Simulation summary

| Compound | Space group | Theory | Largest principal value of ωp [eV] | Plasma frequency ratio (largest/intermediate) |
|---|---|---|---|---|
| Sm₁₁Ni₄In₉ | Cmmm | r2SCAN+rVV10 | 3.31 | 2.0 |
| PbRe2O6 | R-3m | r2SCAN+rVV10 | 4.90 | 5.3 |